DFT results

r2SCAN meta-GGA run on amorphous indium gallium zinc oxide with an atomic ratio of In:Ga:Zn = 1:1:2, 90 O atoms, melt-quench model no. 5, without defects (remark: not checked against measurements; a learned potential made the glass) finished: site-to-site standard deviation of the initial-state oxygen 1s core-level shift = 0.36 eV, initial-state min(EB) − ⟨EB⟩ for O 1s = -0.75 eV, highest initial-state O 1s binding energy minus the mean for the same atoms = 0.72 eV
RPBE run on SiH4 adsorbed on bare TiC(100), coverage 0.82 per nm², reacted: split into SiH3 (on C and Ti) and H (on C), 1 Si-H bond opened (remark: the same calculation in r2SCAN+rVV10 missed its lab check; other products may be lower) finished: adsorption energy with surface reaction, referenced to the gas-phase molecule (exothermic negative) = -1.15 eV
a mean-field microkinetic model on optB88-vdW//rev-vdW-DF2 (worse than guessing on published processes) run on thermal ALD of CoAl on Al/Co-terminated CoAl(110) from Co(Me-amd)2, then Al(N(CH3)2)3, then H2, doses: 10 Pa for 2 s then 100 Pa for 10 s then 100 Pa for 10 s, with 5 s purges, Me-amd: N,N'-dimethylacetamidinate (remark: this model missed its lab check; the model has no sink for the precursor's carbon, so any that stays limits growth; self-limited growth, with solid AlN favoured; not yet steady) finished: net number of Al atoms deposited per unit area per cycle at 200 °C = 0.38 atoms/nm², net number of Co atoms deposited per unit area per cycle at 200 °C = 0.41 atoms/nm²
r2SCAN + Landauer transport run on Cu(111) / Rh(111) heterojunction, both fcc, intermixed interface with ~25% of atoms randomly swapped between its two planes, lowest-energy of 3 small models, bottom crystal first, 13:12 matched surface cells, up to 1.1% strain, close-packed rows mutually rotated by 16° (remark: this method missed its lab check on sharp joins of pure metals; the mixing is imposed, and needn't be stable; it has moments that may be an artifact) finished: specific resistance (resistance × area) = 0.648 fΩ m², average electron reflection coefficient, incident from the bottom Cu = 31.9 %, mean electron reflectivity seen from the upper Rh = 66.3 %, G/A (Landauer) = 0.7578 ×10¹⁵ S/m²
HSE06 on r2SCAN geometries run on heavily antimony-doped ZnO (P63mc, 2.78% of the zinc replaced, 1.2×10²¹ dopant atoms/cm³), neutral dopants in a periodic supercell, lattice constants fixed at the undoped r2SCAN values, 3m site symmetry, without SOC (remark: not checked against measurements; another form is close in energy, and other methods may prefer it) finished: ratio of doped to pristine band group velocity at the Fermi level, with supercell folding corrected for = 0.88, unfolded spectral weight at the Fermi wave vector kF = 76 %, Sb character of the band at the Fermi surface = 6.8 %, fraction of the band on the replaced host atom prior to doping, at the Fermi surface = 1.3 %
r2SCAN meta-GGA run on amorphous InGaZnO4, O atom (bonded to 2 In and 1 Ga; 3.86 Å from the defect) at interstitial H (charge +1; as a hydroxyl; nearest metals In at 2.6 Å, In at 2.7 Å, Ga at 3.0 Å, Ga at 3.0 Å and Zn at 3.4 Å) (remark: such values missed their lab check; a learned potential made the glass) finished: oxygen-17 quadrupolar coupling C_Q = 5.40 MHz, electric-field-gradient (EFG) asymmetry η = 0.26
optB88-vdW//r2SCAN+rVV10 run on OH-terminated amorphous Al₂O₃ (7.2 OH nm⁻²), reaction O-H* + WCl5 → O-WCl4* + HCl, 1.11 nm² periodic slab model (remark: r2SCAN+rVV10 missed its lab check on barriers; a lower path may exist; one patch of a glass that a learned potential made; the slab has a lower form) finished: apparent barrier (transition state vs. separated reactants) = -1.41 eV
PBEsol at r2SCAN's lattice run on m-zirconium oxide, hydrogen-carbon pair (Hᵢ–C_O), q = +1, 3-coordinate O site, point group C1 finished: d(H–C) at the defect = 1.107 angstrom
transition-state theory with Eckart tunneling on PW6B95-D3(BJ)//ωB97X-D3(BJ) run on gas-phase reaction Si(CH3)3(NHSi(CH3)3) + Si(NH2)(OSiH3)3 → Si(CH3)3(NHSi(OSiH3)3) + Si(CH3)3(NH2), second reactant: a molecular model of an amino group on oxide; surface modeled: silicon oxynitride (remark: not checked against measurements) finished: decadic logarithm of the reaction rate constant in cm³ per molecule per second at 100 °C in the high-pressure limit = -37.1, decadic logarithm of the reaction rate constant in cm³ per molecule per second at 200 °C in the high-pressure limit = -33.2, decadic logarithm of the reaction rate constant in cm³ per molecule per second at 300 °C in the high-pressure limit = -30.7, decadic logarithm of the reaction rate constant in cm³ per molecule per second at 400 °C in the high-pressure limit = -28.9
CCSD(T) with measured sublimation enthalpies run on reaction Rh(acac)(cod)(g) + 3/4 CH3CH2OH(g) → Rh(s) + 7/4 CH2CO(g) + 5 C2H4(g) + CO(g), acac: acetylacetonate, cod: 1,5-cyclooctadiene finished: 298 K reaction enthalpy = 5.36 eV
r2SCAN-D4/SMD//B3LYP-D4 with 12 explicit outer waters run on aqueous-phase conversion of [In(H₂O)₆]³⁺ to [In(C₇H₅O₃)(OH)(H₂O)₄]⁺ by uptake of C₇H₄O₃²⁻ and loss of H₂O, ligand, in any protonation state: salicylate (remark: the same calculation in ωB97M-V/SMD missed its lab check; the method's mean absolute error on like measurements is 1.9 log units) finished: log10 of the stability constant at 25 °C = 15.4
ωB97X-D3(BJ) run on gaseous 4-MeC6H4NH2⁺, doublet, cation of: 4-methylaniline finished: ZPE = 3.981 eV
PBEsol on r2SCAN+rVV10 geometries run on unsupported 12-cation-layer (001) slab cleaved from ferroelectric o-HfO₂ (Pca21), polar axis [001], coverage of 2 H₂O per 26 Å² on each face, with 1 H⁺ per 26 Å² shifted from the positive face to the negative face (remark: not checked against measurements; rough, as the bare film leaves this phase) finished: energy change per cell on H₂O uptake, relative to the bare film (negative if favourable) = -6.389 eV
r2SCAN meta-GGA run on amorphous indium gallium zinc oxide with an atomic ratio of In:Ga:Zn = 3:1:1, O atom (bonded to 3 In and 1 Ga; 3.78 Å from the defect) at interstitial H (charge +1; as a hydroxyl; nearest metals In at 2.5 Å, Ga at 2.6 Å, In at 2.7 Å, In at 2.7 Å and In at 2.8 Å) (remark: not checked against measurements; a learned potential made the glass; without the cell's charged background, about 0.2 eV higher per unit of positive charge; with the core hole its sign may differ) finished: O 1s BE shift (initial state only) vs. mean O BE of the defect-free film = -0.03 eV, ΔEB(O 1s, initial state) with respect to the same site in the defect-free cell = -0.02 eV
rev-vdW-DF2 run on Mo–CH₂CHCHCH bond cleavage in adsorbed Mo(CH₂CHCHCH), giving Mo* + CH₂CHCHCH*, on Mo(110) finished: molybdenum-carbon distance in the activated complex (bond being broken) = 3.37 angstrom, imaginary frequency of the transition state (magnitude, rigid slab) = 59 cm-1, net adsorbate charge at the transition state from Bader analysis = -1.33 e, ZPVE correction to the forward barrier height = 0.05 eV
RPBE//r2SCAN+rVV10 run on otherwise clean Ge(001)-(2×1) surface, reaction Br* + H* → HBr(g) (recombinative desorption) at neighbouring atoms of two dimers in one row (Ge-Br and Ge-H), 2.56 nm² simulation cell (remark: not checked against measurements) finished: energy of reaction to the separated products = 1.29 eV